crystal & space group & method & result \\
\hline
Na₃Mn₄O₈ & No. 12 & DFT-PBE & formation energy -1.66 eV per atom \\
LaAuN & C2/m & r2SCAN+rVV10 & volume 20.3 Å³ per atom \\
U₃Sb₂N₂ & No. 139 & DFT-PBE & density 11.26 g/cm³; energy above competing phases 21 meV/atom; cohesive energy 5.86 eV/atom; states at Fermi level 1.38 per eV per atom \\
GdLuCu2Ge2 & Pmn21 & DFT-r2SCAN & shear modulus 55 GPa; Young's modulus 138 GPa \\